Simulation summary

MgTi2C [R3m] by BEEF-vdW → density of states within about 0.4 eV of the Fermi energy 0.772 states/eV per atom
Co2PtAl3 [P2/m] by vdW-DF2 → density of states within about 0.4 eV of the Fermi energy 0.466 states/eV per atom
Sr2Ni9Ga [Cmmm], Cd_Ga center, 1 in 4 by vdW-DF2 → density of states within about 0.4 eV of the Fermi energy 1.272 states/eV per atom, spin polarisation near the Fermi level -15.45 %, total spin moment per cell 5.439 μB, maximum atom-resolved spin moment 0.287 μB
Ga12Al4AsN13P2 [P3m1], middle pair by TM → density of states within about 0.4 eV of the Fermi energy 0.039 states/eV per atom
Be3Nb [R-3m], vanadium dopant on a Nb site (16-fold site), 1 in 12 by PBEsol → density of states within about 0.4 eV of the Fermi energy 0.339 states/eV per atom
NbV2 [P6_3/mmc] by HSE06 → density of states within about 0.4 eV of the Fermi energy 0.742 states/eV per atom
CuTeSe [P2_13], P_Se center, 25% P by v2-sregTM → density of states within about 0.4 eV of the Fermi energy 0.636 states/eV per atom
SrMgPdZn [R3m] by BEEF-vdW → density of states within about 0.4 eV of the Fermi energy 0.502 states/eV per atom
Ru3IrCu2Al6 [P4/mmm], neutral Va_Al center (next to 6 Al, 4 Cu and 4 Ir), 48-atom cell by r²SCAN+rVV10 → density of states within about 0.4 eV of the Fermi energy 0.452 states/eV per atom
Mg2Rh3Si [Cmmm] by HSE06 → density of states within about 0.4 eV of the Fermi energy 0.179 states/eV per atom
V2CoGa [P4/mmm] by PBEsol → density of states within about 0.4 eV of the Fermi energy 1.099 states/eV per atom
Y3SnGe3 [Cmcm] by PBEsol → density of states within about 0.4 eV of the Fermi energy 0.354 states/eV per atom, mixing energy relative to Y3Ge4 and Y3Sn4 in the Cmcm structure -25.90 meV atom⁻¹
Ba2Ga3Si [Fmmm], Cu_Si center, 1 in 4 by PBEsol → density of states within about 0.4 eV of the Fermi energy 0.596 states/eV per atom
Co4NiAg3 [Pmm2], Fe_Ni center, 1 in 4 by r2SCAN → density of states within about 0.4 eV of the Fermi energy 0.683 states/eV per atom, spin polarisation near the Fermi level -58.75 %, total spin moment per cell 34.95 μB, maximum atom-resolved spin moment 3.141 μB
Sr6PdZn [P-31c], Ag_Pd center, 1 in 4 by r2SCAN → density of states within about 0.4 eV of the Fermi energy 0.915 states/eV per atom
Co3Si [P6_3/mmc] by r2SCAN (remark: doubtful: a missing or small moment may come from starting with too little spin, or none) → density of states within about 0.4 eV of the Fermi energy 1.061 states/eV per atom